Calculated properties

According to PBEsol ΔSCF on r²SCAN geometries, a N interstitial in monoclinic HfO₂ (P2₁/c, #14) (charge -1, on the O site with 3 Hf at 2.04 to 2.14 Å, atom: O with 1 N at 1.51 Å and 3 Hf at 2.20 to 2.30 Å, 1.5 Å from the defect) (remark: such values missed their lab check) has a ΔE_B(O 1s) relative to the same site in the perfect lattice of 1.23 eV and an O 1s core-level shift with respect to the site-averaged pristine bulk value of 0.99 eV. According to transition-state theory on rev-vdW-DF2//r²SCAN+rVV10, the reaction Ru(tmm)(CO)3 → Ru(tmm)(CO)2* + CO* (Ru(tmm)(CO)3 = tricarbonyl(trimethylenemethane)ruthenium) at a full inhibitor layer of butyltrihydroxysilane (bound by Si(nBu)(OH)3 → SiC4H11O3* + ½ H2; 5.6 per nm²), less one molecule per cell, on clean (100)-oriented TiN surface (1.78 nm² cell, gas at 10 Pa) (remark: not checked against measurements; from a constrained structure, not a true saddle; the final products' energy is unknown; with estimated vibrations) has a log10(r_net / s⁻¹) per site at 150 °C, competing reactions neglected of -83.5, a log10(r_net / s⁻¹) per site at 250 °C, competing reactions neglected of -68.0 and a log10(r_net / s⁻¹) per site at 350 °C, competing reactions neglected of -57.4.